- ordered Cd0.875Hg0.125S (Cm, #8), ε_biax = +2% in the (010) plane, all other strains zero: DFT (PBEsol) (remark: doubtful) elastic strain energy 7.233 meV per atom
- AgO6SbTi2 (R3, #146), ε_biax = -2.25% in the (0001) plane, all other strains zero: MACE-MPA-0 (machine-learned potential) elastic strain energy 9.763 meV per atom, average in-plane stress (tensile positive) -5.157 GPa
- ordered In0.75Ga0.25N (P3m1, #156), uniaxial strain ε = +1.6% along [0001]: DFT (PBE) elastic strain energy 2.372 meV per atom, uniaxial tensile stress (negative in compression) 3.299 GPa
- Ge2MgO6Zn (R3, #146), ε_biax = +4.5% in the (0001) plane, all other strains zero: DFT (PBEsol) elastic strain energy 54.34 meV per atom, average in-plane stress (tensile positive) 18.31 GPa
- ordered TiSi0.75Ge0.25 (Pmmm, #47), ε_biax = -2% in the (010) plane: DFT (PBEsol) (remark: doubtful) elastic strain energy 9.410 meV per atom
- CMnSV (P3m1, #156), ε_biax = -1.2% in the (0001) plane: PET-OMat-S (machine-learned potential) elastic strain energy 3.476 meV per atom, average in-plane stress (tensile positive) -4.143 GPa
- GeMoS8Y2 (I-4m2, #119), ε_biax = -3% in the (001) plane, all other strains zero: DFT (PBEsol) elastic strain energy 18.77 meV per atom, average in-plane stress (tensile positive) -4.476 GPa
- Mn2O6TiZr (R3, #146), ε_biax = +0.75% in the (0001) plane: DFT (PBE) (remark: doubtful: it includes the strain energy of another functional's geometry) elastic strain energy -8.114 meV per atom
- ordered InP0.5As0.5 (P-4m2, #115), uniaxial strain ε = +1% along [100]: MACE-MPA-0 (machine-learned potential) elastic strain energy 0.600 meV per atom, uniaxial tensile stress (negative in compression) 0.676 GPa
- ordered Hf0.25Zr0.75O2 (Amm2, #38), ε_biax = +3% in the (001) plane, all other strains zero: PET-MAD-S 1.6 (machine-learned potential) elastic strain energy 35.49 meV per atom, average in-plane stress (tensile positive) 15.84 GPa
- ordered Cd0.5Zn0.5O (R3m, #160), ε_biax = +0.5% in the (0001) plane: DFT (PBEsol) elastic strain energy 0.277 meV per atom, average in-plane stress (tensile positive) 0.781 GPa
- Ru3Ir (Pmm2), +3% biaxial strain in the (001) plane: PET-OMat-S (machine-learned potential) elastic strain energy 46.59 meV per atom, average in-plane stress (tensile positive) 16.86 GPa